Computed values

monoclinic ordered InSe0.5S0.5 [P21/m] by GW (G0W0@PBE) => calculated minimum direct band gap 1.734 eV
Cd3BeS2Se2 [Cmm2] by GGA-PBEsol => density 5.095 g cm⁻³, average distance from each atom to its closest neighbor 2.317 Å, a 8.001 Å, length of lattice vector b 8.125 Å, unit cell dimension c 5.698 Å, mean bond length between the Be site and its 4 nearest neighbours 2.199 Å
monoclinic GaAlNP [Cm] by GGA-PBE => mean atomic volume 15.5 Å3/atom
Na2CuMnF6 [P4mm] by r²SCAN => magnetic moment 0.00 Bohr magnetons per atom